AgAuBr2Cl2 (P-1) | r²SCANh (remark: doubtful: it includes the strain energy of another functional's geometry) | ΔE_mix vs. C2/c AgAuCl4 and C2/c AgAuBr4 2.737 meV/atom